Computed values

- rock-salt LaAs (Fm-3m), (001) surface, 12.2 Å film: PBEsol surface energy 0.65 J/m2
- C11b MoSi2(110) surface, 9.1 Å film: PET-OMat-S (machine-learned potential) surface energy 1.97 J/m2
- ilmenite-type MgSiO3(0001) surface, 18.3 Å film: revTPSS (remark: doubtful: it includes the strain energy of another functional's geometry) surface energy 1.15 J/m2
- D022 VAl3(100) surface, 7.5 Å film: r²SCAN (remark: doubtful: it includes the strain energy of another functional's geometry) surface energy 2.04 J/m2
- Fe3CoPtNi (P3m1), (11-20) surface, 6.0 Å film: LDA surface energy 2.61 J/m2
- elpasolite Rb2KCrF6(110) surface, 9.5 Å film: PBE surface energy 0.35 J/m2
- Na2PtC2(11-20) surface (No. 164), 4.5 Å film: PBE surface energy 0.38 J/m2
- L11 NiCu(11-20) surface, 3.7 Å film: CHGNet 0.3.0 (machine-learned potential) surface energy 1.72 J/m2